Simulation summary

Formula	Case	Functional	Remark	Calculated Γ-point band gap of the cell before the molecule is introduced [eV]
vitreous La2O3	reaction La-O + HCl → La-Cl + H-O of one molecule with one La-O bond, attack at the La of one LaO6 unit, on a typical 2.41 Å bond whose leaving O is shared by 4 La at 95°, 98° and 110° to it	PBE0-D3(BJ) on r²SCAN+rVV10 geometries	a learned potential made the glass	5.65